Computed values

Within r²SCAN, ScAlB$_{4}$ (Pbam, No. 55) is found to have an absorption of a small sphere in water (400 to 700 nm) of 16 μm²/μm³ and an absorption of a small sphere in water (700 to 1350 nm) of 5.8 μm²/μm³.
Mg$_{4}$In$_{5}$Ga (P$\bar{1}$, No. 2) was studied in r²SCAN, where its absorption of a small sphere in water (400 to 700 nm) equals 4.9 μm²/μm³ and its absorption of a small sphere in water (700 to 1350 nm) equals 1.4 μm²/μm³.
Au$_{2}$ZnGa$_{2}$ (P6$_{3}$/mmc, No. 194) was studied in r²SCAN, where its absorption of a small sphere in water (400 to 700 nm) equals 12 μm²/μm³ and its absorption of a small sphere in water (700 to 1350 nm) equals 4.3 μm²/μm³.
Nb$_{4}$GaAl (P4/mcc, No. 124) was studied in r²SCAN, where its absorption of a small sphere in water (400 to 700 nm) equals 13 μm²/μm³ and its absorption of a small sphere in water (700 to 1350 nm) equals 3.9 μm²/μm³.
Mg$_{6}$Rh$_{5}$Ag (Cmmm, No. 65) was studied in r²SCAN, where its absorption of a small sphere in water (400 to 700 nm) equals 23 μm²/μm³ and its absorption of a small sphere in water (700 to 1350 nm) equals 5.9 μm²/μm³.
Within r²SCAN, SrAu10Sn (Pmmm) is found to have an absorption of a small sphere in water (400 to 700 nm) of 24 μm²/μm³ and an absorption of a small sphere in water (700 to 1350 nm) of 4.2 μm²/μm³.
Within r²SCAN, La$_{2}$NiPd$_{3}$Al$_{4}$ (P$\bar{4}$m2, No. 115) is found to have an absorption of a small sphere in water (400 to 700 nm) of 28 μm²/μm³ and an absorption of a small sphere in water (700 to 1350 nm) of 5.2 μm²/μm³.
LaPtAl$_{5}$ (P4/mmm, No. 123) was studied in r²SCAN, where its absorption of a small sphere in water (400 to 700 nm) equals 14 μm²/μm³ and its absorption of a small sphere in water (700 to 1350 nm) equals 6.1 μm²/μm³.
YPd3Al2 (P6/mmm) was studied in r²SCAN, where its absorption of a small sphere in water (400 to 700 nm) equals 27 μm²/μm³ and its absorption of a small sphere in water (700 to 1350 nm) equals 5.5 μm²/μm³.
CaScPt$_{2}$Zn (I$\bar{4}$m2, No. 119) was studied in r²SCAN, where its absorption of a small sphere in water (400 to 700 nm) equals 19 μm²/μm³ and its absorption of a small sphere in water (700 to 1350 nm) equals 8.5 μm²/μm³.
Nb$_{3}$Rh$_{3}$Pd$_{2}$ (Immm, No. 71) was studied in r²SCAN, where its absorption of a small sphere in water (400 to 700 nm) equals 8.4 μm²/μm³ and its absorption of a small sphere in water (700 to 1350 nm) equals 3.7 μm²/μm³.
Within r²SCAN, CaYCo$_{4}$P$_{4}$ (P4/mmm, No. 123) is found to have an absorption of a small sphere in water (400 to 700 nm) of 18 μm²/μm³ and an absorption of a small sphere in water (700 to 1350 nm) of 7.4 μm²/μm³.
Within r²SCAN, Mg$_{2}$Pd$_{9}$Te (P4/mmm, No. 123) is found to have an absorption of a small sphere in water (400 to 700 nm) of 15 μm²/μm³ and an absorption of a small sphere in water (700 to 1350 nm) of 4.5 μm²/μm³.
Sr3Ir2O7 (I4/mmm) was studied in r²SCAN, where its absorption of a small sphere in water (400 to 700 nm) equals 5.1 μm²/μm³ and its absorption of a small sphere in water (700 to 1350 nm) equals 18 μm²/μm³.
ScPd$_{9}$Bi$_{2}$ (P4/mmm, No. 123) was studied in r²SCAN, where its absorption of a small sphere in water (400 to 700 nm) equals 12 μm²/μm³ and its absorption of a small sphere in water (700 to 1350 nm) equals 3.8 μm²/μm³.
Sr$_{2}$Pt$_{3}$GaSi$_{4}$ (P$\bar{4}$m2, No. 115) was studied in r²SCAN, where its absorption of a small sphere in water (400 to 700 nm) equals 25 μm²/μm³ and its absorption of a small sphere in water (700 to 1350 nm) equals 5.7 μm²/μm³.
Within r²SCAN, BaIr2Si2 (Fddd) is found to have an absorption of a small sphere in water (400 to 700 nm) of 16 μm²/μm³ and an absorption of a small sphere in water (700 to 1350 nm) of 11 μm²/μm³.
Within r²SCAN, U3Si (Pm-3m) is found to have an absorption of a small sphere in water (400 to 700 nm) of 10 μm²/μm³ and an absorption of a small sphere in water (700 to 1350 nm) of 2.4 μm²/μm³.
Within r²SCAN, Y$_{6}$Au$_{5}$Ga (Immm, No. 71) is found to have an absorption of a small sphere in water (400 to 700 nm) of 24 μm²/μm³ and an absorption of a small sphere in water (700 to 1350 nm) of 8.3 μm²/μm³.
Within r²SCAN, W$_{5}$Mo$_{7}$ (C2/m, No. 12) is found to have an absorption of a small sphere in water (400 to 700 nm) of 9.2 μm²/μm³ and an absorption of a small sphere in water (700 to 1350 nm) of 5.0 μm²/μm³.
Within r²SCAN, La$_{2}$Pd$_{6}$Sb (C2/m, No. 12) is found to have an absorption of a small sphere in water (400 to 700 nm) of 17 μm²/μm³ and an absorption of a small sphere in water (700 to 1350 nm) of 5.8 μm²/μm³.
Within r²SCAN, Hf6AlSn2 (P-62m) is found to have an absorption of a small sphere in water (400 to 700 nm) of 16 μm²/μm³ and an absorption of a small sphere in water (700 to 1350 nm) of 4.0 μm²/μm³.
La3Se2S (Immm) was studied in r2SCAN+rVV10, where its absorption of a small sphere in water (400 to 700 nm) equals 39 μm²/μm³ and its absorption of a small sphere in water (700 to 1350 nm) equals 16 μm²/μm³.
La$_{6}$BiAs$_{2}$Se$_{3}$ (C2/m, No. 12) was studied in r2SCAN+rVV10, where its absorption of a small sphere in water (400 to 700 nm) equals 10 μm²/μm³ and its absorption of a small sphere in water (700 to 1350 nm) equals 18 μm²/μm³.